First-principles data

crystal & symmetry & case & method & remark & result \\
\hline
V9Mo2 & C2/m & (110) surface, 11.9 Å film & HSE06 & - & electronic density of states near the Fermi level (within about 0.2 eV) 0.892 states/eV per atom \\
HfNb$_{2}$Si$_{2}$ & P4/mbm, No. 127 & (1 0 0) surface plane, d$_{slab}$ = 3.4 Å & PBEsol & - & electronic density of states near the Fermi level (within about 0.2 eV) 1.528 states/eV per atom \\
Pd3AuIn & Cmcm & - & GAM & - & electronic density of states near the Fermi level (within about 0.2 eV) 0.410 states/eV per atom \\
La2Rh2Pd & P4/mbm & (100) surface, 7.4 Å film & PBEsol & - & electronic density of states near the Fermi level (within about 0.2 eV) 0.388 states/eV per atom \\
Hf$_{3}$MoRu$_{2}$ & P4/mmm, No. 123 & - & r2SCAN+SOC & - & electronic density of states near the Fermi level (within about 0.2 eV) 0.640 states/eV per atom \\
TiIr4Al5 & P4/mmm & - & r2SCAN-L & - & electronic density of states near the Fermi level (within about 0.2 eV) 0.278 states/eV per atom \\
Co$_{2}$Pt$_{2}$NiAl & C2/m, No. 12 & (0 1 0) surface plane, d$_{slab}$ = 7.4 Å & HSE06 & - & electronic density of states near the Fermi level (within about 0.2 eV) 0.294 states/eV per atom; spin polarisation of the electronic states near the Fermi level -18.02 %; maximum local spin moment 2.083 μ_B \\
AuTe2Cl(0 1 0) surface & Cm & film 6.0 angstroms in thickness & PBEsol & doubtful & electronic density of states near the Fermi level (within about 0.2 eV) 0.362 states/eV per atom \\